At the DFT-r2SCAN level, monoclinic Rb$_{3}$IrF$_{6}$ (P2$_{1}$/c) shows a formation energy of -2.50 eV/atom. According to r²SCAN+rVV10, cubic Th$_{3}$SnB (Pm$\bar{3}$m) has a formation energy of -0.27 eV/atom.